DFT results

Task: estimate the r2SCAN+rVV10 result for SnLiTe₂ in #166.
Answer: incompressibility 38 GPa

Q: What does r2SCAN+rVV10 give for SnCd₆Hg₄Se₁₂ in #111?
A: The incompressibility is 45 GPa.

Task: estimate the r²SCAN result for CdK₆Te₄ in #186.
Answer: incompressibility 16 GPa

Q: What does r2SCAN+rVV10 give for Zr3PtC in Pnma?
A: The incompressibility is 169 GPa.

Task: estimate the r²SCAN result for Ga₇RuB₈F₃₂ in #1.
Answer: incompressibility 12 GPa

Task: estimate the r²SCAN result for Co₂AgTe₄ in #227.
Answer: incompressibility 75 GPa

Q: What does r²SCAN give for Co₁₃Fe₂ in #2?
A: The incompressibility is 205 GPa.

Q: What does r2SCAN+rVV10 give for Ta₃S₄ in #176?
A: The incompressibility is 108 GPa.

Q: What does r2SCAN+U give for NpLi₄O₅ in #87?
A: The incompressibility is 91 GPa.

Task: estimate the r²SCAN result for PtSc₃Si₃ in #62.
Answer: incompressibility 128 GPa

Task: estimate the r2SCAN+U result for Sr2CoWO6 in P21/c.
Answer: incompressibility 149 GPa

Task: estimate the r2SCAN+rVV10 result for RhZrLa in #139.
Answer: incompressibility 89 GPa